Simulation summary

compound  space group  case  functional  remark  calculated band gap [eV]
ZrGeO₄  Cmmm, #65  (001) biaxial strain, ε = +1.5%  GAM  -  1.4
ordered Ba₀.₂₅Ca₀.₇₅O  Pm3̄m, #221  -  DSH  -  5.4
AuCuIn₂S₄  I4̄, #82  -  r²SCAN+D3(BJ)  doubtful: the gap is so narrow that the bands may be crossed or inverted  0.1
KNaMgTe₂  I4̄m2, #119  -  hybrid DFT (HSE06)  -  2.5
InLiSn  F4̄3m, #216  -  DFT (PBEsol)  -  0.0
ZrVGa  P4/nmm, #129  -  hybrid DFT (HSE06)  -  0.0
In2SnCl2Br2  C2/m  -  DFT (LDA)  -  1.5
La₃Au₃SbAs₂H₃  R3, #146  -  DD-r²SCANH  -  0.9
VTiCN  R3m  at 5 GPa  hybrid DFT (HSE06)  -  0.0
Ca₂VO₃  Immm, #71  -1.6% uniaxial strain parallel to [010]  HISS  -  4.5
MgSnP2  I-42d  +3.6% uniaxial strain along [110], other dimensions held  DFT (PBEsol)  -  1.0
ordered MgS₀.₂₅Se₀.₇₅  Pm3̄m, #221  +1.6% uniaxial strain parallel to [110]  optPBE-vdW  -  1.8